First-principles data

Task: estimate the DD-RSH-CAM result for Li incorporated on the Y sublattice in Al3N4Y (space group Cm, monoclinic) (chemically ordered alloy).
Answer: r_min(Li–N), charge state q = -1 2.00 Å, Li displacement from the ideal lattice site, charge state -1 0.18 Å, r_min(Li–N), charge state q = -2 2.00 Å and Li displacement from the ideal lattice site, charge state -2 0.04 Å